{"formula": "LiNiO2 (lithium nickel oxide)", "sg": "No. 12", "case": "(100) slab, 7.1 Å thin film", "xc": "LDA", "density of states within about 0.2 eV of the Fermi level [states/eV per atom]": 0.575, "spin polarisation near the Fermi level [%]": -51.54, "largest spin moment on one atom [μB]": 0.595}
{"formula": "TiNbCuAl5", "sg": "P4/mmm", "case": "neutral Cu vacancy, 32-atom cell", "xc": "r²SCAN", "density of states within about 0.4 eV of the Fermi level [states/eV per atom]": 0.634}
{"formula": "Ni3Al4 intermetallic", "sg": "No. 12", "case": "(001) slab, 13.7 Å thin film", "xc": "EAM (force field)", "surface energy [J/m²]": 1.64}
{"formula": "B4Sb3P", "sg": "P-43m", "xc": "PBEsol", "remark": "doubtful: it includes the strain energy of another functional's geometry", "energy of mixing from BP and BSb in the F-43m structure [meV/atom]": 86.66}